Computed values

* film of crystalline MoRu on a-ZrO2, interfacial oxygen 2 nm⁻²: DFT-r2SCAN (remark: a learned potential made the glass; this method failed its lab check) eWF 4.197 eV
* crystalline Cr3Ni on amorphous ZrO2 with 2 O/nm² between them: DFT-r2SCAN (remark: a learned potential made the glass; this method failed its lab check) eWF 4.034 eV